We ran GGA-PBEsol on Rh4Pd (Immm) and found that its density of states within about 0.2 eV of the Fermi energy is 1.438 states/eV per atom. We ran MS0 on Ba substituting for Mg (Ba_{Mg}) in MgRh2 intermetallic (Fd-3m, No. 227) (1 of 8 replaced) (remark: doubtful: it includes the strain energy of another functional's geometry) and found that its ΔE_sub is 1.4 eV. When the (100) surface of Hf2Nb3C2N3 (C2/m) (18.4 Å film) is calculated with r2SCAN+SOC, the work function Φ is 4.6 eV. When Lu substituting for Sr (Lu_{Sr}) (site 3 of 3) in SrSiO3 (strontium metasilicate) (P-1, No. 2) (1 of 6 replaced) is calculated with GGA-PBEsol (remark: doubtful: the moment doesn't fit the electron count, so bands are partly filled on this k-mesh), the cell spin magnetic moment is 0.889 Bohr magnetons and the highest spin moment of any atom is 0.090 Bohr magnetons. When Cl substituting for Se (Cl_{Se}) (site 1 of 3) in Sn3TaS4Se4 (Pm, No. 6) (1 of 8 replaced) is calculated with rVV10, the ΔE_sub is -1.2 eV. We ran EAM (force field) on AuAg4Al (Cmmm) (remark: doubtful: it relaxed to a cell whose proportions differ from the given one's by over 8%) and found that its bulk elastic modulus is 106 GPa. We ran SG4 on Ti6MoW3Rh2 (I4mm) and found that its volume per atom is 15 Å³/atom. We ran r2SCAN meta-GGA on the neutral O vacancy (V_{O}) in PbPoMnO6 (P312, No. 149) (calculated in a cell of 27 atoms) and found that its average outward relaxation of the first-neighbor shell around the defect is 0.092 Å and its max. displacement of host atoms is 0.439 Å. When InPd2RuMg3Ge2 (Amm2, No. 38) is calculated with optB88-vdW (remark: doubtful: it includes the strain energy of another functional's geometry), the excess enthalpy over a mechanical mixture of P-62m Mg3RuPd2Ge3 and P-62m Mg3RuPd2In3 is -3.313 meV atom⁻¹. We ran HISS on Co substituting for Ni (Co_{Ni}) (6-fold site) in La3Ni7Cu2 intermetallic (C2/m, No. 12) (1 of 21 replaced) and found that its density of states within about 0.4 eV of the Fermi energy is 0.400 states/eV per atom. We ran HSE03 on CaHfIr intermetallic (P4/nmm, No. 129) and found that its density of states within about 0.4 eV of the Fermi energy is 0.803 states/eV per atom. When Ti substituting for vanadium (Ti_{V}) (site 2 of 2) in V2WMoSi8 (vanadium tungsten molybdenum silicide) (P2/m, No. 10) (1 of 4 replaced) is calculated with HSE06 hybrid DFT (remark: doubtful: it includes the strain energy of another functional's geometry), the ΔE_sub is 0.3 eV. We ran r2SCAN meta-GGA on the (100) surface of Ti3MoGa2 (Cmmm) (8.5 Å film) and found that its ⟨dNN⟩ is 2.690 Å, its film thickness (nucleus to nucleus) is 6.502 Å and its minimum interatomic distance is 2.629 Å. We ran GGA-PBEsol on the (0001) surface plane of Fe9PtPd2 intermetallic (P-3m1, No. 164) (thickness t = 6.4 Å) and found that its density of states within about 0.2 eV of the Fermi energy is 1.290 states/eV per atom and its highest spin moment of any atom is 2.856 Bohr magnetons. We ran HSE06 hybrid DFT on Sn substituting for Al (Sn_{Al}) in AlTa2C MAX phase (P63/mmc, No. 194) (1 of 8 replaced) and found that its density of states within about 0.4 eV of the Fermi energy is 0.274 states/eV per atom. When MgBaTe2O7 (Ama2, No. 40) is calculated with HISS, the calculated width of the largest electronic gap close to EF is 4.978 eV and the calculated energy gap between occupied and unoccupied states is 4.978 eV.